Task: estimate the GFN1-xTB (tight binding) result for GaAlP2 [R3m, No. 160] (ordered, space group R3m, 38% unlike pairs).
Answer: volume 21.9 Å³ per atom